YC$_{2}$ contact to Ge(111) / r²SCAN / specific interfacial energy -0.11 J m-2
ZrB$_{2}$ contact to c-BN(001) / r²SCAN / specific interfacial energy 4.00 J m-2
Ta on InAs(110) / r²SCAN / specific interfacial energy 0.06 J m-2
CoGa3 on ZnSe(001) / r²SCAN / specific interfacial energy 0.72 J m-2
LaH$_{2}$ contact to InAs(100) / r²SCAN / specific interfacial energy -0.87 J m-2
Bi contact to GaP(100) / r²SCAN / specific interfacial energy 0.81 J m-2
TaS2 on 3C-SiC(001) / r²SCAN / specific interfacial energy 0.58 J m-2
GdB$_{2}$ contact to 3C-SiC(110) / r²SCAN / specific interfacial energy 1.99 J m-2
Y5Si3 on Si(111), with segregated Cl / r²SCAN / specific interfacial energy -0.50 J m-2
Pd$_{2}$B contact to GaAs(110) / r²SCAN / specific interfacial energy 0.62 J m-2
Au2Pb on AlN(0001) / r²SCAN / specific interfacial energy 1.41 J m-2
Au contact to AlGaN$_{2}$(10$\bar{1}$0) / r²SCAN / specific interfacial energy 1.69 J m-2